DFT results

Calculations on SiH/Ru(10-15) (simulation cell of 1.35 nm² in the surface plane) with rev-vdW-DF2 yield an E_f per adsorbate at 0.7 nm⁻² (average, referenced to SiH4(g) and H2(g)) of -2.53 eV, an E_f per adsorbate at 5.9 nm⁻² (average, referenced to SiH4(g) and H2(g)) of -2.27 eV, an E_f per adsorbate at 8.9 nm⁻² (average, referenced to SiH4(g) and H2(g)) of -2.03 eV, an E_f per adsorbate at 10.3 nm⁻² (average, referenced to SiH4(g) and H2(g)) of -1.97 eV, an E_f per adsorbate at 11.8 nm⁻² (average, referenced to SiH4(g) and H2(g)) of -1.92 eV and an E_f per adsorbate at 13.3 nm⁻² (average, referenced to SiH4(g) and H2(g)) of -1.71 eV. Calculations on layer of P adatoms on the (211) surface of Rh (simulation cell of 1.07 nm² in the surface plane) with rev-vdW-DF2 yield an E_f per adsorbate at 0.9 nm⁻² (average, referenced to PH3(g) and H2(g)) of -2.93 eV, an E_f per adsorbate at 3.7 nm⁻² (average, referenced to PH3(g) and H2(g)) of -2.77 eV, an E_f per adsorbate at 5.6 nm⁻² (average, referenced to PH3(g) and H2(g)) of -2.58 eV, an E_f per adsorbate at 7.5 nm⁻² (average, referenced to PH3(g) and H2(g)) of -2.35 eV, an E_f per adsorbate at 9.4 nm⁻² (average, referenced to PH3(g) and H2(g)) of -2.08 eV and an E_f per adsorbate at 11.2 nm⁻² (average, referenced to PH3(g) and H2(g)) of -1.83 eV. With optB88-vdW//rev-vdW-DF2, we obtain for an adlayer of atomic Co on Al/Co-terminated CoAl(110) (0.91 nm² cell) (remark: not checked against measurements; at best metastable in rev-vdW-DF2; lies above a mixture of thinner and denser layers in rev-vdW-DF2) an average formation energy per adsorbate with respect to solid Co, 18.6 adsorbates/nm² of 0.35 eV. Calculations on an adlayer of (CH3)3CN on Mo(111) (1.2 nm² cell) with rev-vdW-DF2 (remark: not checked against measurements) yield an adlayer formation energy per adsorbate at 0.8 nm⁻², from CH4(g), NH3(g) and H2(g) of 1.40 eV, an adlayer formation energy per adsorbate at 1.7 nm⁻², from CH4(g), NH3(g) and H2(g) of 1.47 eV, an adlayer formation energy per adsorbate at 2.5 nm⁻², from CH4(g), NH3(g) and H2(g) of 1.47 eV, an adlayer formation energy per adsorbate at 3.3 nm⁻², from CH4(g), NH3(g) and H2(g) of 1.55 eV and an adlayer formation energy per adsorbate at 4.2 nm⁻², from CH4(g), NH3(g) and H2(g) of 1.94 eV. With r2SCAN+rVV10//rev-vdW-DF2, we obtain for an adlayer of OH on Si-terminated C49-TiSi2(021) (axes a < c < b) (1.36 nm² cell) (remark: not checked against measurements; the surface itself rearranges; may be far too high, as forms that rebuild the surface were set aside) an E_f per adsorbate at 13.3 nm⁻² (average, referenced to H2O(g) and H2(g)) of -1.21 eV. Calculations on an adlayer of SiF on Ni/Si-terminated NiSi(111) (1.16 nm² cell) with RPBE//rev-vdW-DF2 (remark: not checked against measurements; the surface itself rearranges; at best metastable in rev-vdW-DF2) yield an adlayer formation energy per adsorbate at 11.2 nm⁻², from HF(g), SiH4(g) and H2(g) of -0.80 eV. With RPBE//rev-vdW-DF2, we obtain for C5H4Et adsorbed on Ir(211) (simulation cell of 1.09 nm² in the surface plane) (remark: not checked against measurements; a forced packing, past saturation) an E_f per adsorbate at 3.7 nm⁻² (average, referenced to CH4(g) and H2(g)) of 8.17 eV. With rev-vdW-DF2, we obtain for an adlayer of MoCp on Si-terminated tetragonal MoSi2(112) (simulation cell of 1.24 nm² in the surface plane) (remark: not checked against measurements; a forced packing, past saturation) an average formation energy per adsorbate with respect to solid Mo, CH4 gas and H2 gas, 4.8 adsorbates/nm² of 4.70 eV. Calculations on an adlayer of ScCp on Sc/Si-terminated ScSi(010) (axes c < a < b) (1.6 nm² cell) with optB88-vdW//rev-vdW-DF2 (remark: not checked against measurements; the program warned about an electronic state) yield an average formation energy per adsorbate with respect to solid Sc, CH4 gas and H2 gas, 5.0 adsorbates/nm² of 4.06 eV. Calculations on an adlayer of CHC on Co/Si-terminated CoSi2(110) (1.21 nm² cell) with rev-vdW-DF2 (remark: not checked against measurements; the surface itself rearranges; at best metastable in rev-vdW-DF2) yield an E_f per adsorbate at 9.9 nm⁻² (average, referenced to CH4(g) and H2(g)) of 3.74 eV. Calculations on an adlayer of (CH3)3CN on the Si termination of Mo3Si(110) (simulation cell of 1.35 nm² in the surface plane) with rev-vdW-DF2 (remark: not checked against measurements; the surface itself rearranges; a forced packing, past saturation; may be far too high, as forms that rebuild the surface were set aside) yield an adlayer formation energy per adsorbate at 5.9 nm⁻², from CH4(g), NH3(g) and H2(g) of 4.46 eV. With rev-vdW-DF2, we obtain for SiH/Co(0001) (simulation cell of 0.85 nm² in the surface plane) (remark: not checked against measurements; lies above a mixture of thinner and denser layers in rev-vdW-DF2) an E_f per adsorbate at 4.7 nm⁻² (average, referenced to SiH4(g) and H2(g)) of -1.21 eV, an E_f per adsorbate at 7.1 nm⁻² (average, referenced to SiH4(g) and H2(g)) of -1.22 eV, an E_f per adsorbate at 10.6 nm⁻² (average, referenced to SiH4(g) and H2(g)) of -1.15 eV and an E_f per adsorbate at 16.5 nm⁻² (average, referenced to SiH4(g) and H2(g)) of -0.57 eV.